{"formula": "La4AsTe7", "sg": "P-4m2", "xc": "SG4", "formation energy from the elements [eV/atom]": -1.4}
{"formula": "cerium gallate", "sg": "Pm-3m", "xc": "HSE06", "remark": "doubtful: it includes the strain energy of another functional's geometry", "formation energy from the elements [eV/atom]": -2.9}
{"formula": "SnCuPAs", "sg": "I212121", "xc": "PBEsol", "formation energy from the elements [eV/atom]": 0.0}
{"formula": "Ti3VRh4", "sg": "I4/mmm", "xc": "r2SCAN", "remark": "doubtful", "formation energy from the elements [eV/atom]": -0.7}
{"formula": "NbAg3", "sg": "P4/nmm", "xc": "r2SCAN", "formation energy from the elements [eV/atom]": 0.1}
{"formula": "La2NiAl4Ge2", "sg": "I4/mmm", "xc": "vdW-DF-cx", "remark": "doubtful: it includes the strain energy of another functional's geometry", "formation energy from the elements [eV/atom]": -0.6}
{"formula": "InB2Sb3", "sg": "Imm2", "xc": "PET-OMat-S (machine-learned potential)", "formation energy from the elements [eV/atom]": 0.4}
{"formula": "CsCl-type ZrCu", "xc": "LDA", "formation energy from the elements [eV/atom]": -0.1}
{"formula": "SnPtZrSe6", "sg": "P3m1", "xc": "HSE06", "remark": "doubtful: it includes the strain energy of another functional's geometry", "formation energy from the elements [eV/atom]": -0.8}
{"formula": "SnCa3Ge5P6", "sg": "Cm", "xc": "r2SCAN", "formation energy from the elements [eV/atom]": -0.5}
{"formula": "NaBBr4", "sg": "Cmcm", "xc": "PBEsol", "formation energy from the elements [eV/atom]": -1.0}
{"formula": "Ta2HfBaO8", "sg": "P-3m1", "xc": "HSE06", "formation energy from the elements [eV/atom]": -3.2}
{"formula": "In2AlP2As", "sg": "Cm", "xc": "r2SCAN", "formation energy from the elements [eV/atom]": -0.5}
{"formula": "Bi4Sc5Se", "sg": "I4/m", "xc": "PET-OMAD-S (machine-learned potential)", "formation energy from the elements [eV/atom]": -0.9}
{"formula": "W2TaN3", "sg": "R32", "xc": "SCAN", "formation energy from the elements [eV/atom]": -0.5}
{"formula": "Hg2K2STeSe", "sg": "Cm", "xc": "PBEsol", "formation energy from the elements [eV/atom]": -0.6}
{"formula": "Ga2InAlPSb3", "sg": "P1", "case": "P1 order with 83% unlike pairs", "xc": "WC", "remark": "doubtful: it includes the strain energy of another functional's geometry", "formation energy from the elements [eV/atom]": -0.1}
{"formula": "SnCd2MgSe4", "sg": "Imm2", "xc": "r2SCAN+rVV10", "formation energy from the elements [eV/atom]": -0.5}
{"formula": "GaW2C", "sg": "P63/mmc", "xc": "r2SCAN", "formation energy from the elements [eV/atom]": 0.1}
{"formula": "Ag3Ir4", "sg": "I4/mmm", "xc": "SevenNet-l3i5 (machine-learned potential)", "formation energy from the elements [eV/atom]": 0.1}
{"formula": "HfTi5C2", "sg": "Pm", "xc": "r2SCAN", "remark": "doubtful: it includes the strain energy of another functional's geometry", "formation energy from the elements [eV/atom]": -0.5}
{"formula": "Au2Na2Rb2SbP", "sg": "Pm", "xc": "LDA", "remark": "doubtful: it includes the strain energy of another functional's geometry", "formation energy from the elements [eV/atom]": -0.4}
{"formula": "AuMgSrSi2", "sg": "I-4m2", "xc": "LDA", "formation energy from the elements [eV/atom]": -0.6}
{"formula": "Re2SSeTe2", "sg": "P3m1", "xc": "LDA", "remark": "doubtful: it includes the strain energy of another functional's geometry", "formation energy from the elements [eV/atom]": 0.0}